| crystal | space group | case | theory | remark | result | experimental value |
|---|---|---|---|---|---|---|
| Ag3Sn | - | thin film exposing the (100) face, approx. thickness 7 Å, Pd instead of the outermost Ag | WC | - | workfunction 4.60 eV | - |
| orthorhombic HfZr2N3 (001) | Immm, No. 71 | 9.6 Å thin film | vdW-DF-cx | doubtful: it includes the strain energy of another functional's geometry | surface energy 3.06 J/m2 | - |
| TaZrN | - | thin film exposing the (100) face, approx. thickness 8 Å, Al instead of the outermost Zr | PBEsol | - | workfunction 4.32 eV | - |
| monoclinic CdTe (cadmium(II) telluride) | C2, No. 5 | substitutional Bi on the Cd site (site 2 of 2), (10-10)-oriented, in-plane biaxial strain of -1.5%, 1 of 12 sites doped | rVV10 | - | theoretical widest DOS gap near the Fermi level EF 0.243 eV; theoretical E_LUMO − E_HOMO 0.000 eV | undoped CdTe (F-43m): band gap = 1.5 eV (bulk) |
| TaMoC2 | P-6m2 | - | r2SCAN | - | density of states within about 0.2 eV of the Fermi energy 0.504 states/eV per atom; mean Fermi velocity ⟨vF⟩ 3.751 10⁵ m/s | - |
| Sn3Ge2 | Cm | - | GFN1-xTB (tight binding) | - | volume 29.5 Å³/atom | - |
| InGaSe2 | P-3m1 | - | revPBE+D3(BJ) | - | directionally averaged hole effective mass (harmonic mean) 0.169 m_0 | - |
| orthorhombic Hf3SiO8 | Immm, No. 71 | - | r2SCAN | - | average distance from Si to its 6 nearest neighbors 1.842 angstrom | - |
| Al3PAs2 | P3m1 | neutral Al vacancy (next to 3 As and 1 P), 24-atom cell, from the pure elements | r2SCAN+D3(BJ) | doubtful: it includes the strain energy of another functional's geometry | formation enthalpy 4.65 eV | - |
| orthorhombic ScTaB4 | Pmmm, No. 47 | substitutional Hf on the Sc site, 1 in every 4 substituted | SevenNet-l3i5 (machine-learned potential) | - | substitution energy -0.14 eV | - |
| GeSc2Te4 | - | Pb substituting for Sc in a sheet, 1 in 8 | MACE-MPA-0 (machine-learned potential) | - | substitution energy 2.10 eV | - |
| rutile HfO2 | P42/mnm | (100) surface, 9.7 Å film | PBE | - | conduction band minimum below the vacuum level 3.51 eV | HfO2 (phase not stated): electron affinity = 2.5 eV |
| monoclinic ordered Sn0.1Si0.4Ge0.5 | Cm, No. 8 | substitutional Ga on the Si site (site 3 of 4), 1 in every 12 substituted | LDA | - | cell length a 13.19 angstrom; lattice parameter b 3.954 angstrom; lattice constant c 9.737 angstrom; average distance from the dopant site to its 4 nearest neighbors 2.415 angstrom; volumetric strain based on volume per atom 0.384 % | - |
| hexagonal TaWSe4 | P-6m2, No. 187 | substitutional P on the Se site (next to 3 W), 1 in every 16 substituted | PET-OMAD-S (machine-learned potential) | doubtful: it includes the strain energy of another functional's geometry | substitution energy 0.94 eV | - |
| Cs2Se3 | Cmc21 | (100) surface, 12.2 Å film | PBE0@PBE | - | theoretical minimum direct band gap 2.470 eV | - |
| monoclinic Ta3Nb3As2P4 | Cm, No. 8 | - | PBE | - | density of states within about 0.4 eV of the Fermi energy 0.242 states/eV per atom | - |
| InAl3As4 | Cm | (010) surface, 10.2 Å film | LDA | - | theoretical minimum direct band gap 1.129 eV | - |
| monoclinic ordered Zr0.25Ti0.75Si2 | Cm, No. 8 | neutral Si vacancy (site 1 of 6), supercell size: 24 atoms, reference: pure elements | WC | doubtful: it includes the strain energy of another functional's geometry | formation enthalpy 1.37 eV | - |
| monoclinic Ge4N4OS | Cm, No. 8 | neutral native Ge interstitial, supercell size: 30 atoms, reference: pure elements | LDA | - | formation enthalpy 2.61 eV | - |
| NiAs-type CrTe | P63/mmc | (10-10) surface, 7.0 Å film | PBE | - | workfunction 4.42 eV | - |
| stishovite (silicon dioxide) | P42/mnm, No. 136 | - | MACE-MPA-0+D3(BJ) (machine-learned potential) | - | formation energy from the elements -2.90 eV atom⁻¹ | formation enthalpy = -874.4 kJ/mol (stishovite, 298 K) |
| InCu2Sb | P-6m2 | - | PBE | without LO-TO splitting | highest phonon wavenumber at q = 0 (without LO–TO splitting) 215 cm⁻¹ | - |
| ZrSnSe3S | - | two-dimensional crystal | HSE06 | - | conduction band minimum below the vacuum level 6.09 eV | - |
| W3Ag | Cmmm | - | PW91 | - | density of states within about 0.2 eV of the Fermi energy 0.602 states/eV per atom; mean Fermi velocity ⟨vF⟩ 5.518 10⁵ m/s | - |